DFT results

compound & symmetry & method & atomic volume [Å³ per atom] \\
\hline
In3Al2N5 & I-4m2 & r²SCAN+D3(BJ)-ATM & 13.2 \\
Zr$_{3}$Nb & Pmm2 & PET-OMAD-S (machine-learned potential) & 20.7 \\